crystal & space group & functional & result \\
\hline
SrGe$_{2}$O$_{5}$ & P-1 & r2SCAN & rms displacement of O along the a axis at 298 K 0.078 angstrom; b-axis RMS displacement of O at 298 K 0.076 angstrom; r.m.s. amplitude of thermal vibration of O along the c-axis at T = 298 K 0.080 angstrom \\
Ba$_{2}$YC$_{2}$O$_{6}$F$_{3}$ & Pbcn & r2SCAN & rms displacement of C along the a axis at 298 K 0.087 angstrom; b-axis RMS displacement of C at 298 K 0.090 angstrom; r.m.s. amplitude of thermal vibration of C along the c-axis at T = 298 K 0.088 angstrom; rms displacement of O along the a axis at 298 K 0.105 angstrom; b-axis RMS displacement of O at 298 K 0.118 angstrom; r.m.s. amplitude of thermal vibration of O along the c-axis at T = 298 K 0.103 angstrom \\
SnCa$_{2}$O$_{2}$S$_{2}$ & C2/m & r2SCAN & rms displacement of Ca along the a axis at 298 K 0.122 angstrom; b-axis RMS displacement of Ca at 298 K 0.093 angstrom; r.m.s. amplitude of thermal vibration of Ca along the c-axis at T = 298 K 0.109 angstrom; rms displacement of Sn along the a axis at 298 K 0.080 angstrom; b-axis RMS displacement of Sn at 298 K 0.086 angstrom; r.m.s. amplitude of thermal vibration of Sn along the c-axis at T = 298 K 0.101 angstrom \\
Cu$_{5}$LaBa$_{2}$S$_{6}$ & C2/m & r2SCAN & rms displacement of Cu along the a axis at 298 K 0.135 angstrom; b-axis RMS displacement of Cu at 298 K 0.125 angstrom; r.m.s. amplitude of thermal vibration of Cu along the c-axis at T = 298 K 0.115 angstrom; rms displacement of S along the a axis at 298 K 0.098 angstrom; b-axis RMS displacement of S at 298 K 0.091 angstrom; r.m.s. amplitude of thermal vibration of S along the c-axis at T = 298 K 0.097 angstrom \\
Bi$_{2}$TmO$_{4}$Br & P4/mmm & r2SCAN & r.m.s. amplitude of thermal vibration of Br along the c-axis at T = 298 K 0.129 angstrom; r.m.s. amplitude of thermal vibration of Br transverse to the c-axis at T = 298 K 0.114 angstrom \\
BaZnP2O7 & P-1 & r2SCAN & rms displacement of Ba along the a axis at 298 K 0.100 angstrom; b-axis RMS displacement of Ba at 298 K 0.100 angstrom; r.m.s. amplitude of thermal vibration of Ba along the c-axis at T = 298 K 0.089 angstrom; rms displacement of Zn along the a axis at 298 K 0.090 angstrom; b-axis RMS displacement of Zn at 298 K 0.110 angstrom; r.m.s. amplitude of thermal vibration of Zn along the c-axis at T = 298 K 0.092 angstrom \\
CaLa2SnO6 & R-3 & r2SCAN & r.m.s. amplitude of thermal vibration of Ca along the c-axis at T = 298 K 0.078 angstrom; r.m.s. amplitude of thermal vibration of Ca transverse to the c-axis at T = 298 K 0.072 angstrom; r.m.s. amplitude of thermal vibration of La along the c-axis at T = 298 K 0.105 angstrom; r.m.s. amplitude of thermal vibration of La transverse to the c-axis at T = 298 K 0.082 angstrom; r.m.s. amplitude of thermal vibration of Sn along the c-axis at T = 298 K 0.065 angstrom; r.m.s. amplitude of thermal vibration of Sn transverse to the c-axis at T = 298 K 0.060 angstrom \\
Na2MnCl4 & Pbam & r2SCAN+U & rms displacement of Na along the a axis at 298 K 0.151 angstrom; b-axis RMS displacement of Na at 298 K 0.204 angstrom; r.m.s. amplitude of thermal vibration of Na along the c-axis at T = 298 K 0.143 angstrom; rms displacement of Mn along the a axis at 298 K 0.139 angstrom; b-axis RMS displacement of Mn at 298 K 0.124 angstrom; r.m.s. amplitude of thermal vibration of Mn along the c-axis at T = 298 K 0.120 angstrom \\
Cu11V6O26 & P-1 & r2SCAN & rms displacement of O along the a axis at 298 K 0.097 angstrom; b-axis RMS displacement of O at 298 K 0.097 angstrom; r.m.s. amplitude of thermal vibration of O along the c-axis at T = 298 K 0.083 angstrom \\
IrNi$_{5}$ & P-62m & r2SCAN & r.m.s. amplitude of thermal vibration of Ni along the c-axis at T = 298 K 0.069 angstrom; r.m.s. amplitude of thermal vibration of Ni transverse to the c-axis at T = 298 K 0.069 angstrom; r.m.s. amplitude of thermal vibration of Ir along the c-axis at T = 298 K 0.062 angstrom; r.m.s. amplitude of thermal vibration of Ir transverse to the c-axis at T = 298 K 0.056 angstrom \\
Ba2YWO6 & P42/m & r2SCAN+U & r.m.s. amplitude of thermal vibration of O along the c-axis at T = 298 K 0.103 angstrom; r.m.s. amplitude of thermal vibration of O transverse to the c-axis at T = 298 K 0.103 angstrom \\
Sn$_{2}$Rh & I4/mcm & r2SCAN & r.m.s. amplitude of thermal vibration of Rh along the c-axis at T = 298 K 0.071 angstrom; r.m.s. amplitude of thermal vibration of Rh transverse to the c-axis at T = 298 K 0.096 angstrom; r.m.s. amplitude of thermal vibration of Sn along the c-axis at T = 298 K 0.088 angstrom; r.m.s. amplitude of thermal vibration of Sn transverse to the c-axis at T = 298 K 0.078 angstrom \\
Zn$_{4}$Dy$_{8}$Ba$_{5}$O$_{21}$ & I4/m & r2SCAN & r.m.s. amplitude of thermal vibration of O along the c-axis at T = 298 K 0.084 angstrom; r.m.s. amplitude of thermal vibration of O transverse to the c-axis at T = 298 K 0.084 angstrom \\
CaSrTe$_{2}$ & P4/mmm & r2SCAN+rVV10 & r.m.s. amplitude of thermal vibration of Sr along the c-axis at T = 298 K 0.105 angstrom; r.m.s. amplitude of thermal vibration of Sr transverse to the c-axis at T = 298 K 0.103 angstrom; r.m.s. amplitude of thermal vibration of Ca along the c-axis at T = 298 K 0.116 angstrom; r.m.s. amplitude of thermal vibration of Ca transverse to the c-axis at T = 298 K 0.118 angstrom; r.m.s. amplitude of thermal vibration of Te along the c-axis at T = 298 K 0.105 angstrom; r.m.s. amplitude of thermal vibration of Te transverse to the c-axis at T = 298 K 0.104 angstrom \\
IrTiSr$_{2}$O$_{6}$ & C2/m & r2SCAN & rms displacement of Sr along the a axis at 298 K 0.084 angstrom; b-axis RMS displacement of Sr at 298 K 0.086 angstrom; r.m.s. amplitude of thermal vibration of Sr along the c-axis at T = 298 K 0.083 angstrom; rms displacement of Ti along the a axis at 298 K 0.061 angstrom; b-axis RMS displacement of Ti at 298 K 0.061 angstrom; r.m.s. amplitude of thermal vibration of Ti along the c-axis at T = 298 K 0.060 angstrom \\
Ni$_{4}$Zr$_{2}$HfSb$_{4}$ & I-42m & r2SCAN & r.m.s. amplitude of thermal vibration of Hf along the c-axis at T = 298 K 0.066 angstrom; r.m.s. amplitude of thermal vibration of Hf transverse to the c-axis at T = 298 K 0.062 angstrom; r.m.s. amplitude of thermal vibration of Zr along the c-axis at T = 298 K 0.063 angstrom; r.m.s. amplitude of thermal vibration of Zr transverse to the c-axis at T = 298 K 0.063 angstrom; r.m.s. amplitude of thermal vibration of Ni along the c-axis at T = 298 K 0.071 angstrom; r.m.s. amplitude of thermal vibration of Ni transverse to the c-axis at T = 298 K 0.070 angstrom \\
CdTbCsSe$_{3}$ & Cmcm & r2SCAN+rVV10 & rms displacement of Cs along the a axis at 298 K 0.142 angstrom; b-axis RMS displacement of Cs at 298 K 0.131 angstrom; r.m.s. amplitude of thermal vibration of Cs along the c-axis at T = 298 K 0.186 angstrom; rms displacement of Tb along the a axis at 298 K 0.091 angstrom; b-axis RMS displacement of Tb at 298 K 0.124 angstrom; r.m.s. amplitude of thermal vibration of Tb along the c-axis at T = 298 K 0.094 angstrom \\
Nb$_{4}$CaO$_{11}$ & P6$_{3}$22 & r2SCAN & r.m.s. amplitude of thermal vibration of Ca along the c-axis at T = 298 K 0.101 angstrom; r.m.s. amplitude of thermal vibration of Ca transverse to the c-axis at T = 298 K 0.092 angstrom; r.m.s. amplitude of thermal vibration of Nb along the c-axis at T = 298 K 0.070 angstrom; r.m.s. amplitude of thermal vibration of Nb transverse to the c-axis at T = 298 K 0.078 angstrom; r.m.s. amplitude of thermal vibration of O along the c-axis at T = 298 K 0.085 angstrom; r.m.s. amplitude of thermal vibration of O transverse to the c-axis at T = 298 K 0.092 angstrom \\
IrNi$_{2}$MgO$_{6}$ & R3 & r2SCAN+U & r.m.s. amplitude of thermal vibration of O along the c-axis at T = 298 K 0.074 angstrom; r.m.s. amplitude of thermal vibration of O transverse to the c-axis at T = 298 K 0.070 angstrom \\
CrSr$_{2}$N$_{3}$ & P-1 & r2SCAN & rms displacement of N along the a axis at 298 K 0.102 angstrom; b-axis RMS displacement of N at 298 K 0.092 angstrom; r.m.s. amplitude of thermal vibration of N along the c-axis at T = 298 K 0.086 angstrom \\
BaZnPF & P4/nmm & r2SCAN & r.m.s. amplitude of thermal vibration of F along the c-axis at T = 298 K 0.112 angstrom; r.m.s. amplitude of thermal vibration of F transverse to the c-axis at T = 298 K 0.104 angstrom \\
monoclinic W$_{2}$GdKO$_{8}$ & - & r2SCAN & rms displacement of W along the a axis at 298 K 0.069 angstrom; b-axis RMS displacement of W at 298 K 0.066 angstrom; r.m.s. amplitude of thermal vibration of W along the c-axis at T = 298 K 0.068 angstrom; rms displacement of O along the a axis at 298 K 0.095 angstrom; b-axis RMS displacement of O at 298 K 0.091 angstrom; r.m.s. amplitude of thermal vibration of O along the c-axis at T = 298 K 0.093 angstrom \\
La$_{2}$SF$_{4}$ & R-3m & r2SCAN & r.m.s. amplitude of thermal vibration of La along the c-axis at T = 298 K 0.080 angstrom; r.m.s. amplitude of thermal vibration of La transverse to the c-axis at T = 298 K 0.074 angstrom; r.m.s. amplitude of thermal vibration of S along the c-axis at T = 298 K 0.082 angstrom; r.m.s. amplitude of thermal vibration of S transverse to the c-axis at T = 298 K 0.101 angstrom; r.m.s. amplitude of thermal vibration of F along the c-axis at T = 298 K 0.125 angstrom; r.m.s. amplitude of thermal vibration of F transverse to the c-axis at T = 298 K 0.099 angstrom \\
Sr$_{3}$TeO$_{6}$ & P2$_{1}$/c & r2SCAN & rms displacement of O along the a axis at 298 K 0.100 angstrom; b-axis RMS displacement of O at 298 K 0.099 angstrom; r.m.s. amplitude of thermal vibration of O along the c-axis at T = 298 K 0.103 angstrom \\
orthorhombic BaEr$_{2}$NiO$_{5}$ & Immm, no. 71 & r2SCAN+U & rms displacement of Ni along the a axis at 298 K 0.049 angstrom; b-axis RMS displacement of Ni at 298 K 0.086 angstrom; r.m.s. amplitude of thermal vibration of Ni along the c-axis at T = 298 K 0.074 angstrom; rms displacement of O along the a axis at 298 K 0.085 angstrom; b-axis RMS displacement of O at 298 K 0.091 angstrom; r.m.s. amplitude of thermal vibration of O along the c-axis at T = 298 K 0.081 angstrom \\
SrPt5 & P6/mmm & r2SCAN & r.m.s. amplitude of thermal vibration of Sr along the c-axis at T = 298 K 0.123 angstrom; r.m.s. amplitude of thermal vibration of Sr transverse to the c-axis at T = 298 K 0.083 angstrom; r.m.s. amplitude of thermal vibration of Pt along the c-axis at T = 298 K 0.062 angstrom; r.m.s. amplitude of thermal vibration of Pt transverse to the c-axis at T = 298 K 0.078 angstrom \\
AgScTe2 & P-421m & r2SCAN+rVV10 & r.m.s. amplitude of thermal vibration of Ag along the c-axis at T = 298 K 0.148 angstrom; r.m.s. amplitude of thermal vibration of Ag transverse to the c-axis at T = 298 K 0.149 angstrom; r.m.s. amplitude of thermal vibration of Sc along the c-axis at T = 298 K 0.107 angstrom; r.m.s. amplitude of thermal vibration of Sc transverse to the c-axis at T = 298 K 0.112 angstrom; r.m.s. amplitude of thermal vibration of Te along the c-axis at T = 298 K 0.104 angstrom; r.m.s. amplitude of thermal vibration of Te transverse to the c-axis at T = 298 K 0.107 angstrom \\
CsTbCdTe3 & Cmcm & r2SCAN+rVV10 & rms displacement of Cd along the a axis at 298 K 0.128 angstrom; b-axis RMS displacement of Cd at 298 K 0.154 angstrom; r.m.s. amplitude of thermal vibration of Cd along the c-axis at T = 298 K 0.118 angstrom; rms displacement of Te along the a axis at 298 K 0.115 angstrom; b-axis RMS displacement of Te at 298 K 0.126 angstrom; r.m.s. amplitude of thermal vibration of Te along the c-axis at T = 298 K 0.115 angstrom \\
SrLa3V4O16 & P-4m2 & r2SCAN & r.m.s. amplitude of thermal vibration of Sr along the c-axis at T = 298 K 0.077 angstrom; r.m.s. amplitude of thermal vibration of Sr transverse to the c-axis at T = 298 K 0.095 angstrom; r.m.s. amplitude of thermal vibration of La along the c-axis at T = 298 K 0.070 angstrom; r.m.s. amplitude of thermal vibration of La transverse to the c-axis at T = 298 K 0.090 angstrom; r.m.s. amplitude of thermal vibration of V along the c-axis at T = 298 K 0.066 angstrom; r.m.s. amplitude of thermal vibration of V transverse to the c-axis at T = 298 K 0.089 angstrom \\
β-BaB$_{4}$O$_{7}$ & - & r2SCAN & rms displacement of Ba along the a axis at 298 K 0.070 angstrom; b-axis RMS displacement of Ba at 298 K 0.071 angstrom; r.m.s. amplitude of thermal vibration of Ba along the c-axis at T = 298 K 0.068 angstrom; rms displacement of B along the a axis at 298 K 0.059 angstrom; b-axis RMS displacement of B at 298 K 0.058 angstrom; r.m.s. amplitude of thermal vibration of B along the c-axis at T = 298 K 0.059 angstrom \\
Cr2Te2BrCl & Pmm2 & r2SCAN+rVV10 & rms displacement of Cr along the a axis at 298 K 0.089 angstrom; b-axis RMS displacement of Cr at 298 K 0.089 angstrom; r.m.s. amplitude of thermal vibration of Cr along the c-axis at T = 298 K 0.103 angstrom; rms displacement of Te along the a axis at 298 K 0.094 angstrom; b-axis RMS displacement of Te at 298 K 0.080 angstrom; r.m.s. amplitude of thermal vibration of Te along the c-axis at T = 298 K 0.103 angstrom \\
SrTeO$_{3}$ & P2$_{1}$/c & r2SCAN & rms displacement of O along the a axis at 298 K 0.130 angstrom; b-axis RMS displacement of O at 298 K 0.117 angstrom; r.m.s. amplitude of thermal vibration of O along the c-axis at T = 298 K 0.124 angstrom \\